GFN1-xTB (tight binding) run on SnGeSi4N8 in I-4, no. 82 (remark: without LO-TO splitting) finished: top optical phonon = 881 cm-1
DFT-HSE06 run on Cd6Ni in R-3, no. 148 (remark: without LO-TO splitting) finished: top optical phonon = 147 cm-1
MACE-MPA-0 (machine-learned potential) run on Fe4Co5 in I4/mmm (remark: without LO-TO splitting) finished: top optical phonon = 278 cm-1
PET-MAD-S 1.6+D3(BJ) (machine-learned potential) run on C22H4F8O2 in P-1, no. 2 (remark: without LO-TO splitting) finished: top optical phonon = 3198 cm-1